At the r²SCAN level, PbO2 (space group P2/m) shows a mean surface energy of the equilibrium shape of 0.46 J/m², a share of the equilibrium shape on its main form of face of 53 %, a flatness of the equilibrium shape of 1.9, an elongation of the equilibrium shape of 1.58, a sphericity of the equilibrium shape of 0.75 and a formation energy of a 5 nm particle of -0.827 eV per atom.

According to r²SCAN, ThZrN$_2$ (space group R$\bar{3}$m) has a mean surface energy of the equilibrium shape of 1.43 J/m², a share of the equilibrium shape on its main form of face of 90 %, a flatness of the equilibrium shape of 1, an elongation of the equilibrium shape of 1.03, a sphericity of the equilibrium shape of 0.83 and a formation energy of a 5 nm particle of -1.609 eV per atom.

According to r2SCAN+rVV10, HgZn$_3$Si$_{12}$P$_3$ (space group P$\bar{3}$1m) has a mean surface energy of the equilibrium shape of 0.48 J/m², a share of the equilibrium shape on its main form of face of 73 %, a flatness of the equilibrium shape of 5.06, an elongation of the equilibrium shape of 1, a sphericity of the equilibrium shape of 0.61 and a formation energy of a 5 nm particle of 0.074 eV per atom.

According to r²SCAN, LiBaBO3 (space group P213) has a mean surface energy of the equilibrium shape of 0.54 J/m², a share of the equilibrium shape on its main form of face of 64 %, a flatness of the equilibrium shape of 1, an elongation of the equilibrium shape of 1, a sphericity of the equilibrium shape of 0.90 and a formation energy of a 5 nm particle of -2.708 eV per atom.

According to r²SCAN, Hf$_2$Zr$_4$Pb$_2$SnC$_4$ (space group P$\bar{6}$m2) has a mean surface energy of the equilibrium shape of 0.63 J/m², a share of the equilibrium shape on its main form of face of 74 %, a flatness of the equilibrium shape of 5.09, an elongation of the equilibrium shape of 1, a sphericity of the equilibrium shape of 0.59 and a formation energy of a 5 nm particle of -0.689 eV per atom.

At the r²SCAN level, RbWO3 (space group Pm-3m) shows a mean surface energy of the equilibrium shape of 0.85 J/m², a flatness of the equilibrium shape of 1, an elongation of the equilibrium shape of 1, a sphericity of the equilibrium shape of 0.97 and a formation energy of a 5 nm particle of -2.138 eV per atom.

At the GGA-PBEsol level, MgF2 (space group I41/amd) shows a mean surface energy of the equilibrium shape of 0.56 J/m², a share of the equilibrium shape on its main form of face of 79 %, a flatness of the equilibrium shape of 1, an elongation of the equilibrium shape of 1.12, a sphericity of the equilibrium shape of 0.89 and a formation energy of a 5 nm particle of -3.445 eV per atom.

According to r2SCAN+rVV10, Cs2As6Te (space group P-1) has a mean surface energy of the equilibrium shape of 0.20 J/m², a share of the equilibrium shape on its main form of face of 15 %, a flatness of the equilibrium shape of 1.08, an elongation of the equilibrium shape of 1.12, a sphericity of the equilibrium shape of 0.94 and a formation energy of a 5 nm particle of -0.316 eV per atom.

According to r²SCAN, Zr$_3$TlB$_5$ (space group R$\bar{3}$m) has a mean surface energy of the equilibrium shape of 0.97 J/m², a share of the equilibrium shape on its main form of face of 73 % and an elongation of the equilibrium shape of 1.

At the r2SCAN+rVV10 level, Ta$_4$S$_9$ (space group Pmma) shows a mean surface energy of the equilibrium shape of 0.39 J/m², a share of the equilibrium shape on its main form of face of 53 %, a flatness of the equilibrium shape of 2.2, an elongation of the equilibrium shape of 1.8, a sphericity of the equilibrium shape of 0.74 and a formation energy of a 5 nm particle of -1.027 eV per atom.

At the GGA-PBEsol level, MgIn2Te4 (space group I-4) shows a mean surface energy of the equilibrium shape of 0.40 J/m², a share of the equilibrium shape on its main form of face of 40 %, a flatness of the equilibrium shape of 1, an elongation of the equilibrium shape of 1.08, a sphericity of the equilibrium shape of 0.95 and a formation energy of a 5 nm particle of -0.326 eV per atom.

At the r²SCAN level, BaSc$_2$TeSe$_2$S (space group Cmcm) shows a mean surface energy of the equilibrium shape of 0.48 J/m², a share of the equilibrium shape on its main form of face of 55 %, a flatness of the equilibrium shape of 1.12, an elongation of the equilibrium shape of 1.25, a sphericity of the equilibrium shape of 0.88 and a formation energy of a 5 nm particle of -1.929 eV per atom.

According to r2SCAN+rVV10, magnesium telluride (MgTe) (space group P6$_3$/mmc) (face: (1 0 4)) has a mean surface energy of the equilibrium shape of 0.56 J/m², a share of the equilibrium shape on its main form of face of 39 %, a flatness of the equilibrium shape of 1, an elongation of the equilibrium shape of 1.11, a sphericity of the equilibrium shape of 0.96 and a formation energy of a 5 nm particle of -0.888 eV per atom.

According to r2SCAN+rVV10, CsNa$_2$TlHfO$_4$ (space group Ima2) (remark: with most of the surface rearranged) has a mean surface energy of the equilibrium shape of 0.43 J/m² and a flatness of the equilibrium shape of 1.17.

According to r2SCAN+D4, BiRh$_2$Te$_3$ (space group P$\bar{3}$m1) has a mean surface energy of the equilibrium shape of 0.59 J/m², a share of the equilibrium shape on its main form of face of 50 %, a flatness of the equilibrium shape of 2.44, an elongation of the equilibrium shape of 1, a sphericity of the equilibrium shape of 0.81 and a formation energy of a 5 nm particle of -0.260 eV per atom.

At the r²SCAN level, Na3V4B10F2 (space group R-3m) shows a mean surface energy of the equilibrium shape of 1.62 J/m², a share of the equilibrium shape on its main form of face of 53 %, a flatness of the equilibrium shape of 1.67, an elongation of the equilibrium shape of 1, a sphericity of the equilibrium shape of 0.87 and a formation energy of a 5 nm particle of -0.972 eV per atom.

At the r²SCAN level, Sr$_{10}$V$_6$O$_{25}$ (space group P$\bar{6}$) shows a mean surface energy of the equilibrium shape of 0.73 J/m², a flatness of the equilibrium shape of 1, an elongation of the equilibrium shape of 1.03, a sphericity of the equilibrium shape of 0.95 and a formation energy of a 5 nm particle of -3.013 eV per atom.

According to r2SCAN+rVV10, Cs2InBTe5 (space group P-1) has a mean surface energy of the equilibrium shape of 0.20 J/m², a share of the equilibrium shape on its main form of face of 22 %, a flatness of the equilibrium shape of 1.14, an elongation of the equilibrium shape of 1.96, a sphericity of the equilibrium shape of 0.86 and a formation energy of a 5 nm particle of -0.527 eV per atom.

According to r²SCAN, karrooite (magnesium dititanate) (space group Cmcm) has a mean surface energy of the equilibrium shape of 0.89 J/m², a share of the equilibrium shape on its main form of face of 51 %, a flatness of the equilibrium shape of 1, an elongation of the equilibrium shape of 1.14, a sphericity of the equilibrium shape of 0.86 and a formation energy of a 5 nm particle of -3.186 eV per atom.

According to r²SCAN, niobium pentoxide (Nb$_2$O$_5$) (space group I4/m) has a mean surface energy of the equilibrium shape of 0.47 J/m², a share of the equilibrium shape on its main form of face of 48 %, a flatness of the equilibrium shape of 1, an elongation of the equilibrium shape of 2.32, a sphericity of the equilibrium shape of 0.84 and a formation energy of a 5 nm particle of -2.722 eV per atom.

According to r2SCAN+U+rVV10, CaNi$_3$O$_7$ (space group R$\bar{3}$) (face: (0 0 1)) has a mean surface energy of the equilibrium shape of 1.19 J/m², a share of the equilibrium shape on its main form of face of 43 %, a flatness of the equilibrium shape of 2.41, an elongation of the equilibrium shape of 1, a sphericity of the equilibrium shape of 0.82 and a formation energy of a 5 nm particle of -1.071 eV per atom.

At the r²SCAN level, Ru$_2$O$_5$ (space group P4$_2$/mnm) shows a mean surface energy of the equilibrium shape of 0.69 J/m², a share of the equilibrium shape on its main form of face of 50 %, a flatness of the equilibrium shape of 1, an elongation of the equilibrium shape of 1.83 and a formation energy of a 5 nm particle of -0.859 eV per atom.

According to r²SCAN, thallium metaborate (TlBO$_2$) (space group P4$_1$) has a mean surface energy of the equilibrium shape of 0.25 J/m² and a flatness of the equilibrium shape of 1.

At the r²SCAN level, YCo$_3$Ni$_2$ (space group P6/mmm) shows a mean surface energy of the equilibrium shape of 2.06 J/m², a share of the equilibrium shape on its main form of face of 31 %, a flatness of the equilibrium shape of 1, an elongation of the equilibrium shape of 1.14, a sphericity of the equilibrium shape of 0.97 and a formation energy of a 5 nm particle of 0.070 eV per atom.